PBEsol ΔSCF on r2SCAN geometries predicts that a zinc-for-copper substitution next to a sodium-for-copper substitution (ZnCu–NaCu) in Cu2O (copper(I) oxide) [Pn-3m, cubic] (charge -1, atom: Na with 4 O at 2.16 to 2.48 Å, part of the defect) (remark: such values missed their lab check, which had only other elements) has a Na 1s binding energy minus that of sodium substituting for copper in charge state 0 of -0.63 eV.